DFT results

compound & case & method & remark & result \\
\hline
zirconium–thallium neutral-atom pair in isolation & head-on impact, CM-frame energies, lowest electronic state obtained & scalar-relativistic LDA & not checked against measurements; lacks spin-orbit coupling, which matters here & distance of closest approach at 1 eV 2.122 angstrom; distance of closest approach at 3 eV 2.000 angstrom; distance of closest approach at 10 eV 1.791 angstrom; distance of closest approach at 30 eV 1.539 angstrom; distance of closest approach at 100 eV 1.237 angstrom \\
an isolated pair of neutral H and Sr atoms & lowest electronic state found, head-on collision, by centre-of-mass energy & scalar-relativistic MP2 & not checked against measurements; less sure, as one determinant describes the pair poorly & distance of closest approach at 30 eV 0.776 angstrom \\
an isolated pair of neutral Fe and Y atoms & lowest electronic state found, head-on collision, by centre-of-mass energy & scalar-relativistic MP2 & not checked against measurements & distance of closest approach at 100 eV 0.993 angstrom; distance of closest approach at 300 eV 0.796 angstrom \\
bromine–cadmium neutral-atom pair in isolation & head-on impact, CM-frame energies, lowest electronic state obtained & scalar-relativistic PBE0 & not checked against measurements & distance of closest approach at 1000 eV 0.661 angstrom; distance of closest approach at 3000 eV 0.4693 angstrom \\
potassium–tin neutral-atom pair in isolation & head-on impact, CM-frame energies, lowest electronic state obtained & scalar-relativistic CCSD(T) & not checked against measurements & distance of closest approach at 1000 eV 0.599 angstrom; distance of closest approach at 3000 eV 0.4053 angstrom \\
an isolated pair of neutral Li and Lu atoms & lowest electronic state found, head-on collision, by centre-of-mass energy & scalar-relativistic Hartree-Fock & not checked against measurements & distance of closest approach at 1 eV 2.029 angstrom; distance of closest approach at 3 eV 1.701 angstrom; distance of closest approach at 10 eV 1.327 angstrom; distance of closest approach at 30 eV 1.038 angstrom; distance of closest approach at 100 eV 0.745 angstrom; distance of closest approach at 300 eV 0.527 angstrom \\
cobalt–tellurium neutral-atom pair in isolation & head-on impact, CM-frame energies, lowest electronic state obtained & scalar-relativistic Hartree-Fock & not checked against measurements & distance of closest approach at 1000 eV 0.623 angstrom; distance of closest approach at 3000 eV 0.4485 angstrom \\
gallium–rubidium neutral-atom pair in isolation & head-on impact, CM-frame energies, lowest electronic state obtained & scalar-relativistic CCSD(T) & not checked against measurements & distance of closest approach at 1 eV 2.379 angstrom; distance of closest approach at 3 eV 2.087 angstrom; distance of closest approach at 10 eV 1.717 angstrom; distance of closest approach at 30 eV 1.395 angstrom; distance of closest approach at 100 eV 1.075 angstrom; distance of closest approach at 300 eV 0.823 angstrom \\
lithium–nitrogen neutral-atom pair in isolation & head-on impact, CM-frame energies, lowest electronic state obtained & scalar-relativistic PBE0 & not checked against measurements & distance of closest approach at 1000 eV 0.1459 angstrom; distance of closest approach at 3000 eV 0.0683 angstrom \\
calcium–strontium neutral-atom pair in isolation & head-on impact, CM-frame energies, lowest electronic state obtained & scalar-relativistic CCSD(T) & not checked against measurements & distance of closest approach at 1000 eV 0.556 angstrom \\
isolated system of two neutral iridium atoms & head-on impact, CM-frame energies, lowest electronic state obtained & scalar-relativistic PBE0 & not checked against measurements; lacks spin-orbit coupling, which matters here & distance of closest approach at 1 eV 1.798 angstrom; distance of closest approach at 3 eV 1.738 angstrom; distance of closest approach at 10 eV 1.613 angstrom; distance of closest approach at 30 eV 1.443 angstrom; distance of closest approach at 100 eV 1.221 angstrom; distance of closest approach at 300 eV 1.005 angstrom \\
scandium–zinc neutral-atom pair in isolation & head-on impact, CM-frame energies, lowest electronic state obtained & scalar-relativistic Hartree-Fock & not checked against measurements & distance of closest approach at 3 eV 2.067 angstrom; distance of closest approach at 10 eV 1.626 angstrom; distance of closest approach at 30 eV 1.288 angstrom; distance of closest approach at 100 eV 0.975 angstrom; distance of closest approach at 300 eV 0.726 angstrom; distance of closest approach at 1000 eV 0.519 angstrom \\
calcium–indium neutral-atom pair in isolation & head-on impact, CM-frame energies, lowest electronic state obtained & scalar-relativistic MP2 & not checked against measurements & distance of closest approach at 1000 eV 0.600 angstrom; distance of closest approach at 3000 eV 0.4084 angstrom \\
tellurium–lead neutral-atom pair in isolation & head-on impact, CM-frame energies, lowest electronic state obtained & scalar-relativistic MP2 & not checked against measurements & distance of closest approach at 300 eV 1.049 angstrom \\
nickel–iodine neutral-atom pair in isolation & head-on impact, CM-frame energies, lowest electronic state obtained & scalar-relativistic MP2 & not checked against measurements & distance of closest approach at 1 eV 1.769 angstrom; distance of closest approach at 3 eV 1.700 angstrom; distance of closest approach at 10 eV 1.549 angstrom; distance of closest approach at 30 eV 1.342 angstrom; distance of closest approach at 100 eV 1.089 angstrom \\
an isolated pair of neutral Au atoms & lowest electronic state found, head-on collision, by centre-of-mass energy & scalar-relativistic r²SCAN & not checked against measurements & distance of closest approach at 1 eV 1.999 angstrom; distance of closest approach at 3 eV 1.919 angstrom; distance of closest approach at 10 eV 1.761 angstrom; distance of closest approach at 30 eV 1.555 angstrom; distance of closest approach at 100 eV 1.292 angstrom; distance of closest approach at 300 eV 1.041 angstrom \\